DFT-PBEsol run on stannite Ag2CdSnSe4 finished: shear modulus (Hill average) = 13.52 GPa, Young's modulus (Hill average) = 37.42 GPa, elastic constant C11 = 63.28 GPa, elastic constant C12 = 48.66 GPa, elastic constant C13 = 48.21 GPa, elastic constant C33 = 65.08 GPa